{"formula": "COOH on Ru(0001) with 0.6 p-cymene nm⁻² preadsorbed", "case": "1.59 nm² cell, cymene: p-cymene", "xc": "rev-vdW-DF2", "nearest surface Ru distance from adsorbate O [Å]": 2.17, "nearest surface Ru distance from adsorbate C [Å]": 2.03, "r_max(O–C), adsorbate-internal bonds [Å]": 1.35, "O–H bond distance in the adsorbate [Å]": 0.98}